Calculated properties

Ru(0001), with a quarter layer of O in hcp hollows (2×2), recoil ejection of Ru from the surface, 0 K, 1.01 nm² cell, one trajectory: Ru kicked outward along the normal with 9.66 eV, 10 Ru-Ru and 1 Ru-O bonds to the surface, 1.14 Å below the topmost atom / r2SCAN molecular dynamics / elevation of Ru relative to its starting height at an elapsed time of 13.82 fs 0.57 Å / elevation of Ru relative to its starting height at an elapsed time of 25.67 fs 1.02 Å / elevation of Ru relative to its starting height at an elapsed time of 41.13 fs 1.55 Å / elevation of Ru relative to its starting height at an elapsed time of 58.47 fs 2.08 Å / elevation of Ru relative to its starting height at an elapsed time of 76.47 fs 2.54 Å / elevation of Ru relative to its starting height at an elapsed time of 97.47 fs 3.00 Å